GaAl2As3 in P3m1, no. 156, +1.5% (0001) biaxial strain / DFT (PBE) / theoretical band gap 0.85 eV
MgGa2C2 in P-6m2, no. 187 / rev-vdW-DF2 (remark: doubtful: it includes the strain energy of another functional's geometry) / formation energy 0.78 eV per atom
ordered Cd0.25Mg0.75Se0.25Te0.75 in P4/mmm, no. 123 / PET-OMat-S (machine-learned potential) / volume 26.0 Å³ per atom
Ga3Al3As2Sb4 in Cm, no. 8, -0.8% (100) biaxial strain / DFT (r2SCAN) / longest distance from Sb to its first shell of neighbours 2.674 Å / strain normal to the (100) plane 0.459 %
Ta2Nb3TiC6 in Pm, no. 6 / PET-OMat-S (machine-learned potential) / lowest optical phonon at the zone centre (negative if imaginary) 102.0 cm⁻¹
SrNi3Cr4O12 in Im-3, no. 204 / PBE+U / lattice constant a 7.406 Å
CuGaF4 in Cmmm / DFT (PBEsol) / formation energy -1.96 eV per atom
ordered In0.5Ga0.5BN2 in P-42m, no. 111 / PET-OMAD-S+D3(BJ) (machine-learned potential) (remark: without LO-TO splitting) / highest zone-center phonon 915 cm⁻¹